Computed values

* the gas-phase ion-pair formation e⁻ + NHMe → NMe⁺ (rearranged) + H⁻ + e⁻, parent molecule: methylaminyl radical: PBE0-D3(BJ)//ωB97X-D3(BJ) (remark: not checked against measurements) reaction threshold energy from thermochemistry at 0 K 10.57 eV
* gas-phase dissociative ionization e⁻ + Ru(CO)3(thf) → Ru(CO)2(thf)⁺ + CO + 2 e⁻, thf: tetrahydrofuran: B2GP-PLYP-D3(BJ)//ωB97X-D3(BJ) (remark: not checked against measurements) reaction threshold energy from thermochemistry at 0 K 8.49 eV
* SnF⁺ + Cl + 2e⁻ channel in electron ionization of gaseous SnFCl: ωB97M-V//ωB97X-D3(BJ) (remark: not checked against measurements) reaction threshold energy from thermochemistry at 0 K 11.26 eV
* EI fragmentation Ti(CF₃)Cl₃ + e⁻ → [CF₃]⁺ + TiCl₃ + 2e⁻ (gas phase): r²SCAN-D4//ωB97X-D3(BJ) (remark: not checked against measurements) reaction threshold energy from thermochemistry at 0 K 11.23 eV
* the gas-phase dissociative electron attachment e⁻ + MoF4 → MoF3⁻ + F: B2GP-PLYP-D3(BJ)//ωB97X-D3(BJ) (remark: not checked against measurements; a ground state's spin is unsure) reaction threshold energy from thermochemistry at 0 K 3.29 eV
* dissociative electron capture by gaseous SiClBrI₂ to give SiBrI₂⁻ and atomic chlorine: CCSD(T)//ωB97X-D3(BJ) (remark: not checked against measurements) reaction threshold energy from thermochemistry at 0 K 1.12 eV
* gas-phase ion-pair process e⁻ + GeF(OH)₃ → GeF(OH)₂⁺ + OH⁻ + e⁻: r²SCAN-D4//ωB97X-D3(BJ) (remark: not checked against measurements) reaction threshold energy from thermochemistry at 0 K 11.12 eV
* gas-phase dissociative electron attachment e⁻ + GeMeI3 → GeI3⁻ + CH3: r²SCAN-D4//ωB97X-D3(BJ) (remark: not checked against measurements) reaction threshold energy from thermochemistry at 0 K -0.98 eV
* gas-phase dissociative electron attachment e⁻ + SnMe3(OCH2CF3) → SnMe2(OCH2CF3)⁻ + CH3: PBE0-D3(BJ)//ωB97X-D3(BJ) (remark: not checked against measurements) reaction threshold energy from thermochemistry at 0 K 0.66 eV
* the gas-phase dissociative ionization e⁻ + V(NEtMe)3 → V(NEtMe)2 + NEtMe⁺ (rearranged) + 2 e⁻: PBE0-D3(BJ)//ωB97X-D3(BJ) (remark: not checked against measurements) reaction threshold energy from thermochemistry at 0 K 8.28 eV
* the gas-phase ion-pair formation e⁻ + MoCpCl → MoCp⁺ + Cl⁻ + e⁻: r²SCAN-D4//ωB97X-D3(BJ) (remark: not checked against measurements) reaction threshold energy from thermochemistry at 0 K 7.63 eV
* gas-phase dissociative electron attachment e⁻ + ZrCl2(NMe2) → ZrCl2 + NMe2⁻: PBE0-D3(BJ)//ωB97X-D3(BJ) (remark: not checked against measurements) reaction threshold energy from thermochemistry at 0 K 3.62 eV
* the gas-phase ion-pair formation e⁻ + WF5(SMe) → WF5⁻ + SMe⁺ + e⁻: B2GP-PLYP-D3(BJ)//ωB97X-D3(BJ) (remark: not checked against measurements) reaction threshold energy from thermochemistry at 0 K 9.35 eV
* gas-phase dissociative electron attachment e⁻ + NiCpF → NiCp⁻ + F: r²SCAN-D4//ωB97X-D3(BJ) (remark: not checked against measurements; a ground state's spin is unsure) reaction threshold energy from thermochemistry at 0 K 4.63 eV
* gas-phase ion-pair formation e⁻ + MoCp(allyl)(CO) → MoCp(allyl)⁻ + CO⁺ + e⁻: PBE0-D3(BJ)//ωB97X-D3(BJ) (remark: not checked against measurements; a ground state's spin is unsure) reaction threshold energy from thermochemistry at 0 K 15.29 eV
* GeCl₂⁺ + Br + 2e⁻ channel in electron ionization of gaseous GeCl₂Br: CCSD(T)//ωB97X-D3(BJ) (remark: not checked against measurements) reaction threshold energy from thermochemistry at 0 K 11.48 eV
* gas-phase dissociative ionization e⁻ + Al(allyl)Me2 → AlMe2⁺ + allyl + 2 e⁻: ωB97M-V//ωB97X-D3(BJ) (remark: not checked against measurements) reaction threshold energy from thermochemistry at 0 K 9.03 eV
* gas-phase dissociative electron attachment e⁻ + Sb(vinyl) → Sb + C2H3⁻: PBE0-D3(BJ)//ωB97X-D3(BJ) (remark: not checked against measurements) reaction threshold energy from thermochemistry at 0 K 1.99 eV
* gas-phase dissociative ionization e⁻ + SnCl3(NHMe) → SnCl2(NHMe)⁺ + Cl + 2 e⁻: ωB97M-V//ωB97X-D3(BJ) (remark: not checked against measurements) reaction threshold energy from thermochemistry at 0 K 11.42 eV
* the gas-phase dissociative ionization e⁻ + MoH(CO)5 → MoH(CO)4 + CO⁺ + 2 e⁻: PBE0-D3(BJ)//ωB97X-D3(BJ) (remark: not checked against measurements) reaction threshold energy from thermochemistry at 0 K 15.52 eV
* gas-phase ion-pair formation e⁻ + Rh(acac)(chd) → Rh(chd)⁺ + acac⁻ + e⁻, acac: acetylacetonato, chd: 1,3-cyclohexadiene: r²SCAN-D4//ωB97X-D3(BJ) (remark: not checked against measurements) reaction threshold energy from thermochemistry at 0 K 7.72 eV
* dissociative attachment process e + SiFCl₂Br → Br⁻ + SiFCl₂ in the gas phase: CCSD(T)//ωB97X-D3(BJ) (remark: not checked against measurements) reaction threshold energy from thermochemistry at 0 K 0.78 eV
* the gas-phase dissociative ionization e⁻ + RuClBr3 → RuBr3 + Cl⁺ + 2 e⁻: B2GP-PLYP-D3(BJ)//ωB97X-D3(BJ) (remark: not checked against measurements) reaction threshold energy from thermochemistry at 0 K 15.71 eV
* gas-phase dissociative ionization e⁻ + VO(OiPr)3 → VO(OiPr)2⁺ + OiPr + 2 e⁻: r²SCAN-D4//ωB97X-D3(BJ) (remark: not checked against measurements) reaction threshold energy from thermochemistry at 0 K 11.37 eV